Simulation summary

With ωB97M-V/SMD//B3LYP-D4, we obtain for the transition state in the aqueous cleavage of the Si-H bond of SiH(GeH3)2-H (a cluster model of SiGe) by acid hydrolysis with H3O⁺ (3 further explicit waters, etchant at 1 mol/L, direct path with no adduct; at this point: Si-O forms, Si-H breaks and 3 H transfers) a WBI of the Si–H bond to the leaving group of 0.39, an intrinsic atomic orbital partial charge on the central silicon atom of 0.51 e, an IAO charge q(H) of the leaving atom of -0.19 e and a Wiberg bond index (WBI) for the incipient Si–O bond of 0.33.
With RPBE at r²SCAN's lattice, we obtain for the complex formed by a C-site vacancy and B at the Si position in 4H-SiC (4H polytype, charge 0, Cs symmetry) an average B–C bond length over 3 bonds to the defect B of 1.633 Å.